With r²SCAN, we obtain for Al2O3 (C2/m) a highest phonon frequency of 950 cm-1, a highest longitudinal phonon frequency at gamma of 950 cm-1, a mean phonon frequency of 499 cm-1, a Debye temperature of the mean phonon frequency of 958 K, a widest phonon gap of 0 cm-1 and a zero point energy of 92.9 meV/atom. Experimentally, Al2O3 (hexagonal, R-3c) has a Debye temperature of 1030 K.

Calculations on beta-LaSc3(BO3)4 (R32) with r²SCAN yield a highest phonon frequency of 1415 cm-1, a highest longitudinal phonon frequency at gamma of 1415 cm-1, a mean phonon frequency of 520 cm-1, a Debye temperature of the mean phonon frequency of 998 K, a widest phonon gap of 220 cm-1 and a zero point energy of 96.8 meV/atom.

With r²SCAN, we obtain for Ca3Cu2O4Cl2 (No. 139) a highest phonon frequency of 664 cm-1, a highest longitudinal phonon frequency at gamma of 662 cm-1, a mean phonon frequency of 260 cm-1, a Debye temperature of the mean phonon frequency of 498 K, a widest phonon gap of 0 cm-1 and a zero point energy of 48.3 meV/atom.

With r²SCAN, we obtain for ordered Sc0.125Ga0.875N (No. 8) a highest phonon frequency of 740 cm-1, a highest longitudinal phonon frequency at gamma of 740 cm-1, a mean phonon frequency of 412 cm-1, a Debye temperature of the mean phonon frequency of 790 K, a widest phonon gap of 150 cm-1 and a zero point energy of 76.6 meV/atom.

Calculations on ZnInON (Pca21) with r²SCAN yield a highest phonon frequency of 624 cm-1, a highest longitudinal phonon frequency at gamma of 616 cm-1, a mean phonon frequency of 321 cm-1, a Debye temperature of the mean phonon frequency of 615 K, a widest phonon gap of 89 cm-1 and a zero point energy of 59.6 meV/atom.

Calculations on Li5Sn2 (R-3m) with r²SCAN yield a highest phonon frequency of 379 cm-1, a mean phonon frequency of 229 cm-1, a Debye temperature of the mean phonon frequency of 439 K, a widest phonon gap of 35 cm-1, a zero point energy of 42.5 meV/atom and an isochoric specific heat at 298 K of 0.570 J/(g K).

With r²SCAN, we obtain for Mg3MnNi2 (Fd-3m) a highest phonon frequency of 311 cm-1, a mean phonon frequency of 203 cm-1, a Debye temperature of the mean phonon frequency of 389 K, a widest phonon gap of 0 cm-1, a zero point energy of 37.7 meV/atom and an isochoric specific heat at 298 K of 0.561 J/(g K).

Calculations on SrAc2H4S2 (No. 139) with r²SCAN yield a highest phonon frequency of 1039 cm-1, a mean phonon frequency of 438 cm-1, a Debye temperature of the mean phonon frequency of 840 K, a widest phonon gap of 213 cm-1, a zero point energy of 81.4 meV/atom and an isochoric specific heat at 298 K of 0.250 J/(g K).

With r²SCAN, we obtain for Y4C3 (I-43d) a highest phonon frequency of 583 cm-1, a highest longitudinal phonon frequency at gamma of 583 cm-1, a mean phonon frequency of 263 cm-1, a Debye temperature of the mean phonon frequency of 505 K, a widest phonon gap of 95 cm-1 and a zero point energy of 49.0 meV/atom.

With r2SCAN+rVV10, we obtain for stannite Cu2HgSnTe4 (remark: may be too low, without LO-TO splitting) a highest phonon frequency of 194 cm-1.

With r²SCAN, we obtain for BaF4 (P21/m) a highest phonon frequency of 598 cm-1, a mean phonon frequency of 214 cm-1, a Debye temperature of the mean phonon frequency of 411 K, a widest phonon gap of 109 cm-1, a zero point energy of 39.9 meV/atom and an isochoric specific heat at 298 K of 0.524 J/(g K).

With r2SCAN+U, we obtain for O3-type NaCrO2 a highest phonon frequency of 657 cm-1, a mean phonon frequency of 372 cm-1, a Debye temperature of the mean phonon frequency of 713 K, a widest phonon gap of 30 cm-1, a zero point energy of 69.1 meV/atom and an isochoric specific heat at 298 K of 0.708 J/(g K).

Calculations on CrF2 (No. 14) with r2SCAN+U yield a highest phonon frequency of 605 cm-1, a highest longitudinal phonon frequency at gamma of 605 cm-1, a mean phonon frequency of 267 cm-1, a Debye temperature of the mean phonon frequency of 512 K, a widest phonon gap of 0 cm-1 and a zero point energy of 49.7 meV/atom.

With r²SCAN, we obtain for half-Heusler TiRhSb a highest phonon frequency of 279 cm-1, a highest longitudinal phonon frequency at gamma of 279 cm-1, a mean phonon frequency of 185 cm-1, a Debye temperature of the mean phonon frequency of 356 K, a widest phonon gap of 13 cm-1 and a zero point energy of 34.5 meV/atom.

With r2SCAN+U, we obtain for ZnCoSi2O6 (No. 15) a highest phonon frequency of 1116 cm-1, a highest longitudinal phonon frequency at gamma of 1116 cm-1, a mean phonon frequency of 465 cm-1, a Debye temperature of the mean phonon frequency of 892 K, a widest phonon gap of 54 cm-1 and a zero point energy of 86.5 meV/atom.

Calculations on Pd(AsF6)2 (P-1) with r2SCAN+rVV10 yield a highest phonon frequency of 786 cm-1, a highest longitudinal phonon frequency at gamma of 783 cm-1, a mean phonon frequency of 344 cm-1, a Debye temperature of the mean phonon frequency of 661 K, a widest phonon gap of 80 cm-1 and a zero point energy of 64.0 meV/atom.